- Sc2NiGa3 [Cm]: r²SCAN elongation of the Wulff polyhedron 1.03, equilibrium crystal shape (ECS) flatness 1.18, dominant facet family's share of the equilibrium crystal shape (ECS) area 27 %, weighted surface energy of the Wulff shape 1.348 J/m^2, formation energy of a 5 nm nanoparticle -0.489 eV per atom, sphericity (Wulff construction) 0.93
- tetragonal HfTaAl6 [No. 123], (001) slab: GGA-PBEsol specific surface energy 2.12 J/m^2
- tetragonal TlBi3O4Cl2 [No. 123]: r2SCAN+rVV10 mean atomic volume 19.3 Å^3/atom
- trigonal MnCr2O8 [No. 147]: r2SCAN+rVV10 crystal density 3.37 g/cc, E_compound − E_competing phases 46 meV/atom, E_coh 4.83 eV per atom
- trigonal Mg2Al2Po5 [No. 164]: r2SCAN+rVV10 crystal density 6.49 g/cc, E_compound − E_competing phases 42 meV/atom, E_coh 3.04 eV per atom
- monoclinic Ca3TeO6 [No. 14], (11-3) slab: r²SCAN specific surface energy 1.34 J/m^2
- monoclinic Tl8Ti8W7TeO40F8 [No. 5], (100) slab: r²SCAN specific surface energy 0.70 J/m^2
- triclinic Ba4Sr2Y3Sb3O18 [No. 1]: r²SCAN crystal density 6.19 g/cc, E_compound − E_competing phases 12 meV/atom, E_coh 5.70 eV per atom
- hexagonal BaSn3O4 [No. 190], B interstitial: r2SCAN, against HSE06's band edges acceptor ionization energy 1.87 eV
- Sr2Sc2(B2O5)(BO3)2 [P-1]: r²SCAN calculated minimum direct band gap 5.07 eV
- hexagonal antiperovskite Ba3SbN, (10-10) slab: r2SCAN+rVV10 specific surface energy 0.56 J/m^2
- hexagonal Bi2Si3O9 [No. 176]: HSE06's gap, shifted by Allen-Heine-Cardona theory (r2SCAN) and a learned potential's expansion (of a structure that only it relaxed) renormalized bandgap at 300 K with phonons from r²SCAN 4.40 eV
- Zr2InN MAX phase: r²SCAN specific surface energy of the easiest face in its most favourable termination 1.47 J/m^2, work function ϕ of the energetically favoured termination of the easiest-to-form crystal face 3.68 eV
- rhombohedral Ba2BN2Br [No. 166]: r2SCAN+rVV10 crystal density 4.34 g/cc, E_compound − E_competing phases -25 meV/atom, E_coh 5.25 eV per atom
- orthorhombic Zr4BN2 [No. 65]: r²SCAN total magnetic moment per atom 0.00 Bohr magnetons per atom
- NdZrSb [I4/mmm]: r²SCAN (remark: 4f moments left out; the magnetic order is undecided) highest magnetic moment on any atom 0.22 μB, magnetic polarization J 0.06 T, magnitude of the spin polarisation of the Fermi-level density of states 23 %, energy of the lowest non-ferromagnetic order relative to the ferromagnetic state 0.0 meV per magnetic atom